Simulation summary

Compound, Case, Method, Remark, Result
anatase-type TiO2 doped with 1 Ti-site P and 1 O-site N per 8 formula units, "lowest arrangement found, stress-free, space group P1, the ideal anatase cell's axes a ≤ b, single domain at 0 K and fixed strain", LDA, "the same calculation in r2SCAN+rVV10 missed its lab check; the cell is polar, so this may be a frozen ferroelectric's response", "dielectric constant along b between fields of ±1 MV/cm 48.6; ΔPb at 1 MV/cm (stiffer polarity) 3.99 μC cm⁻²; energy storage density at 1 MV/cm along b, in the stiffer direction 1.92 J/cm³; b-axis polarization induced by a 1 MV/cm field of the softer polarity 4.43 μC cm⁻²; volumetric capacitive energy density at 1 MV cm⁻¹ along b, for the field sign giving the larger induced polarization 2.19 J/cm³"
perovskite SrTiO3 with 1 La for Sr and 1 Al for Ti in 4 formula units, "lowest arrangement found, (001) film clamped to the lattice of SrMoO3, space group P1, pseudocubic axes a ≤ b, single domain at 0 K and fixed strain", r²SCAN+rVV10 with PBEsol's Born charges and ε∞, "this method missed its lab check; for one orientation of the dopants; the cell is polar, so this may be a frozen ferroelectric's response; omits the quantum motion that keeps real SrTiO3 non-polar", through-thickness large-signal dielectric constant κ for a ±1 MV/cm field swing 47.8; out-of-plane polarization change ΔP⊥ under a field of 1 MV/cm applied in the stiffer sense 4.13 μC cm⁻²; out-of-plane energy storage density at 1 MV/cm (stiffer polarity) 2.06 J/cm³
rutile TiO2 with 3 Ga substituting for Ti and 1 Ga interstitial per 12 formula units, "lowest arrangement found, stress-free, space group P1, the ideal rutile cell's axes a ≤ b, single domain at 0 K and fixed strain", LDA, the same calculation in r2SCAN+rVV10 missed its lab check; the rutile cell can't hold a distortion that may lower it; undoped rutile TiO2 comes out much too soft, "c-axis relative permittivity between −1 and +1 MV/cm 75.3; polarization change ΔP from 0 to 1 MV/cm along the stiffer of the ±c directions 6.27 μC cm⁻²; charged energy density at 1 MV/cm along c, in the less polarisable sense 3.05 J/cm³; electric polarisation induced by a 1 MV/cm field in the more polarisable sense of the c axis 6.90 μC cm⁻²; ESD at 1 MV/cm (along c, softer polarity) 3.47 J/cm³"
perovskite BaTiO3 with 2 interstitial H and 1 Ba vacancy in 8 formula units, "lowest arrangement found, stress-free, space group P1, pseudocubic axes a ≤ b ≤ c, single domain at 0 K and fixed strain", PBEsol, "the same calculation in r2SCAN+rVV10 missed its lab check; the cell is polar, so this may be a frozen ferroelectric's response", ΔD/(ε0 ΔE) along a between E = ±1 MV/cm 84.6; induced dipole moment per unit volume along a at 1 MV/cm (stiffer bias polarity) 6.52 μC cm⁻²; dielectric energy density under 1 MV/cm applied in the less polarizable sense along a 2.96 J/cm³; P_ind at 1 MV/cm along the more polarizable of +a and −a 8.29 μC cm⁻²; ESD at 1 MV/cm along a (softer bias polarity) 4.01 J/cm³
rutile TiO2 with 2 Al for Ti and 1 O vacancy in 16 formula units, "lowest arrangement found, (001) film clamped to the lattice of RuO2, space group Cm, the ideal rutile cell's axes a ≤ b, single domain at 0 K and fixed strain", PBEsol, "the same calculation in r2SCAN+rVV10 missed its lab check; the rutile cell can't hold a distortion that may lower it; functionals disagree on whether it's polar; the cell is polar, so this may be a frozen ferroelectric's response; undoped rutile TiO2 comes out much too soft", through-thickness large-signal dielectric constant κ for a ±1 MV/cm field swing 246; out-of-plane polarization change ΔP⊥ under a field of 1 MV/cm applied in the stiffer sense 20.09 μC cm⁻²; out-of-plane energy storage density at 1 MV/cm (stiffer polarity) 6.45 J/cm³
rutile TiO2 with 2 Ga for Ti and 1 O vacancy in 8 formula units, "lowest arrangement found, (001) film at -2% biaxial strain, space group P1, the ideal rutile cell's axes a ≤ b, single domain at 0 K and fixed strain", PBEsol, "the same calculation in r2SCAN+rVV10 missed its lab check; functionals disagree on whether it's polar; the cell is polar, so this may be a frozen ferroelectric's response; undoped rutile TiO2 comes out much too soft", through-thickness large-signal dielectric constant κ for a ±1 MV/cm field swing 58.4; out-of-plane polarization change ΔP⊥ under a field of 1 MV/cm applied in the stiffer sense 4.99 μC cm⁻²; out-of-plane energy storage density at 1 MV/cm (stiffer polarity) 2.47 J/cm³
oxygen-deficient Ba-doped rutile TiO2 (1 Ti-site Ba and 1 O vacancy in 12 f.u.), "lowest arrangement found, stress-free, space group P1, the ideal rutile cell's axes a ≤ b, single domain at 0 K and fixed strain", LDA, "the same calculation in r2SCAN+rVV10 missed its lab check; the rutile cell is probably only metastable; the rutile cell is partly reconstructed; the rutile cell can't hold a distortion that may lower it; seems to include a switch that may be irreversible; the cell is polar, so this may be a frozen ferroelectric's response; undoped rutile TiO2 comes out much too soft", "c-axis relative permittivity between −1 and +1 MV/cm 187; polarization change ΔP from 0 to 1 MV/cm along the stiffer of the ±c directions 9.79 μC cm⁻²; charged energy density at 1 MV/cm along c, in the less polarisable sense 4.86 J/cm³; electric polarisation induced by a 1 MV/cm field in the more polarisable sense of the c axis 23.07 μC cm⁻²; ESD at 1 MV/cm (along c, softer polarity) 10.68 J/cm³"
TiO2 anatase, "(100) film at +1% biaxial strain, space group Imma, the ideal anatase cell's axes, single domain at 0 K and fixed strain", LDA, the same calculation in r2SCAN+rVV10 missed its lab check, through-thickness large-signal dielectric constant κ for a ±1 MV/cm field swing 48.1; field-induced polarization perpendicular to the film at 1 MV/cm 4.17 μC cm⁻²; energy stored per unit volume at a through-thickness field of 1 MV/cm 2.08 J/cm³